At the r2SCAN meta-GGA level, SrMn3O6 (P-31m) shows a net magnetization of 0.00 μ_B/atom.
At the r²SCAN+rVV10 level, Si2O3(OH)2·3H2O (P1) shows a formation energy with respect to competing phases of 28 meV/atom.
According to r²SCANh, hexagonal AlGaP2 (P6_3mc) has a formation energy with respect to competing phases of 6 meV/atom.
According to r²SCAN+rVV10, rhombohedral GaCr3 (R-3m) has a formation energy with respect to competing phases of 7 meV/atom and a DOS(EF) of 0.00 per eV per atom.
At the HSEsol level, trigonal HfPdSe2 (P-3m1) shows a net magnetization of 0.00 μ_B/atom.
According to r2SCAN meta-GGA, orthorhombic Li2Si2O5 (I222) has a D_calc of 2.52 g/cm3 and a cohesive energy Ec of 5.73 eV/atom. In experiments on Li2Si2O5 (phase not stated), the density is 2.45 g/cm³ (single crystal).
At the r2SCAN meta-GGA level, KNaTa2O6 (Fm-3m) shows a shear modulus μ of 129.2 GPa and an elastic modulus of 322 GPa.
At the r²SCAN+U level, monoclinic TcNiLa2O6 (P2_1/c) shows an average volume per atom of 12.5 A^3/atom.